Simulation summary

hexagonal WFe5 (P-62m), constrained to the WNi5 lattice by DFT (PBEsol) -> magnetic moment 0.2 μB per atom
Zr2O (Pnnm) by DFT (PBEsol) -> phonon-limited resistivity at 300 K 36 μΩ cm
ZrGe (P63/mmc) by SCAN -> formation energy -0.7 eV per atom
tetragonal CaTiPt2Al (I-4m2) by MACE-MPA-0 (machine-learned potential) -> shear modulus (Hill average) 28.99 GPa, Young's modulus (Hill average) 79.18 GPa, elastic constant C11 119.6 GPa, elastic constant C12 78.66 GPa, elastic constant C13 86.13 GPa, elastic constant C33 155.6 GPa
orthorhombic AlB2N3 (Imm2) by DFT-LDA -> formation energy -1.4 eV per atom
trigonal BaSr2MgSi2O8 (P-3m1) by SevenNet-l3i5 (machine-learned potential) (remark: without LO-TO splitting) -> highest zone-center phonon 966 cm⁻¹
In3Al2Sb3As2 (R3m), at 1.5 GPa by DFT (PBEsol) -> density of states within about 0.2 eV of the Fermi level 0.035 states/eV per atom
orthorhombic Ti5Pb (Cmmm) by BEEF-vdW -> calculated band gap 0.0 eV